With hybrid DFT (HSE06), we obtain for a sheet of zirconium disulphide an ionization potential (IP) of 7.04 eV.

Calculations on Hf₃Si₃N₈ (C2) with DFT (r2SCAN) yield an average volume per atom of 11.6 Å³ per atom.